First-principles data

Within r2SCAN+rVV10, monoclinic YbO2F2 (C2/m, #12) is found to have a mean Bader charge on ytterbium atoms of 2.21 e, a mean Bader charge on oxygen atoms of -0.31 e and a mean Bader charge on fluorine atoms of -0.80 e.

trigonal Rh2FeO6 (P-31m, #162) was studied in r2SCAN+U, where its mean Bader charge on iron atoms equals 1.98 e, its mean Bader charge on rhodium atoms equals 1.73 e and its mean Bader charge on oxygen atoms equals -0.91 e.

triclinic CrMgLu2O6 (P-1, #2) was studied in r2SCAN+U, where its mean Bader charge on lutetium atoms equals 2.20 e, its mean Bader charge on magnesium atoms equals 1.75 e, its mean Bader charge on chromium atoms equals 2.09 e and its mean Bader charge on oxygen atoms equals -1.37 e.

orthorhombic RaH4S3 (Pmc21, #26) was studied in r2SCAN+rVV10, where its mean Bader charge on radium atoms equals 1.57 e, its mean Bader charge on hydrogen atoms equals 0.04 e and its mean Bader charge on sulfur atoms equals -0.58 e.

orthorhombic AlNaCs2P2 (Ibam, #72) was studied in r2SCAN+rVV10, where its mean Bader charge on cesium atoms equals 0.69 e, its mean Bader charge on sodium atoms equals 0.80 e, its mean Bader charge on aluminum atoms equals 2.08 e and its mean Bader charge on phosphorus atoms equals -2.13 e.

triclinic C21H15NO3 (P-1, #2) was studied in r2SCAN+rVV10, where its mean Bader charge on carbon atoms equals 0.16 e, its mean Bader charge on hydrogen atoms equals 0.10 e, its mean Bader charge on oxygen atoms equals -1.20 e and its mean Bader charge on nitrogen atoms equals -1.28 e.

monoclinic V4AgS8 (C2/m, #12) was studied in r²SCAN, where its mean Bader charge on silver atoms equals 0.56 e, its mean Bader charge on vanadium atoms equals 1.56 e and its mean Bader charge on sulfur atoms equals -0.85 e.

monoclinic Rb2HPO4 (P21, #4) was studied in r²SCAN, where its mean Bader charge on rubidium atoms equals 0.89 e, its mean Bader charge on hydrogen atoms equals 0.64 e, its mean Bader charge on phosphorus atoms equals 3.84 e and its mean Bader charge on oxygen atoms equals -1.56 e.